First-principles data

Al3In2RhY3 (space group P31m), Si-for-Al substitution, sublattice concentration 1/9
functional: SevenNet-0 (machine-learned potential)
substitution energy E_sub: 0.09 eV

AgAlSnSe4 (space group Imma), Hg substituting for Al, 1 in 4
functional: PBEsol+D3(BJ)
remark: doubtful: it includes the strain energy of another functional's geometry
substitution energy E_sub: 2.47 eV